Computed values

| formula | symmetry | method | result |
|---|---|---|---|
| YFe7Al5 | Imm2 | DFT-PBE | maximum on-site magnetic moment 2.22 μ_B; magnetisation μ0M 0.80 T; magnitude of the spin polarisation P at the Fermi energy 28 %; energetic preference for ferromagnetism over the lowest-lying alternative ordering 39 meV per magnetic atom |
| K2Lu2MnO5 | R3m | DFT-r2SCAN | maximum on-site magnetic moment 3.90 μ_B; energetic preference for ferromagnetism over the lowest-lying alternative ordering -184 meV per magnetic atom |